Computed values

According to DFT-r2SCAN, Cu2ZnO4 (I41/amd) (at 600 K) has a median speed (heat carriers along the worst direction) of 1.8 km/s and a median lifetime (heat carriers along the worst direction) of 25 ps.